Calculated properties

Sr2PbO4-type Cd2SnO4 was studied in strained cells' levels (r2SCAN, without spin-orbit coupling), where its CBM deformation potential E_def equals 5.1 eV.
Within Boltzmann equation in r2SCAN+U, with V's mass set to 146, gallium vanadium oxide (Ga2VO4) (space group Imma, orthorhombic) (temperature: 300, mass of: V, mass: 146.0) (remark: without scattering by electrons or spins) is found to have a κl,avg (300 K, BTE, r2SCAN+U, mass of one element modified) of 24.71 W/m·K, a largest principal value of the r2SCAN+U BTE lattice thermal conductivity tensor at 300 K after mass substitution on one element of 26.47 W/m·K, a lowest directional κL at 300 K (r2SCAN+U, phonon BTE, one element's mass altered) of 23.63 W/m·K, a ratio of highest to lowest directional lattice thermal conductivity at 300 K from the Boltzmann transport equation with r2SCAN+U and a modified atomic mass for one element of 1.12, a r2SCAN+U BTE mean phonon thermal conductivity κph at 300 K with no isotope disorder and the mass of one element substituted of 24.82 W/m·K and a κL along a at 300 K (r2SCAN+U BTE, one element's mass changed) of 23.63 W/m·K.